cation-codoped polar orthorhombic HfO$_2$ containing Sr (3.12% of cation sites) and W (3.12% of cation sites), zero stress, single Hf$_{30}$SrWO$_{64}$ SQS cell, homogeneous polarization switching with polar and spacer layers interchanged by r2SCAN (remark: the same calculation in r2SCAN+rVV10 missed its lab check; another path to the same state is lower; real films switch at far lower fields) → intrinsic coercive field from the maximum slope of the switching path, forward 17.7 MV/cm, intrinsic switching field from the maximum slope of the energy path, backward 10.0 MV/cm
rock-salt GaN co-doped with 4.17 at.% Be and 4.17 at.% Ge (cation basis), stress-free, Ga$_{44}$Be$_2$Ge$_2$N$_{48}$ SQS supercell, one configuration by PBEsol (remark: not checked against measurements) → cell length a 4.219 Å
bare β-Ga2O3(010), C atom (bonded to 3 H and C) of intact adsorbed acetic acid, coverage 0.73 per nm² by r2SCAN ΔSCF on r2SCAN+rVV10 geometries (remark: its lab check passed, but had no case like this; the surface is metastable, as it has a lower form; at best metastable, as a reacted form is lower; a bond of the surface opens) → C 1s binding energy (referenced to the vacuum level of the adsorbate-free surface, calibrated to one measured line) 290.24 eV
(101)-oriented alpha-cristobalite SiO$_2$ with 4.9 Q3 Si-OH surface sites per nm², gain peak (mostly the O-H stretch of OH bonded to Ga and Hf) in the infrared difference spectrum (after less before, reacting groups only, field normal to the surface, 20 cm-1 line width) of the step Hf-O-H* + GaMe3 → Hf-O-GaMe2* + CH4 (earlier: HfCl4 binds at O-H and loses Cl as HCl, then H2O replaces the grafted group's Cl with OH, releasing HCl (three times)), 1.6 nm² per periodic cell by r2SCAN+rVV10 (remark: not checked against measurements; the product may have lower forms) → height-matched single-line IR intensity gained per simulation cell 48 km/mol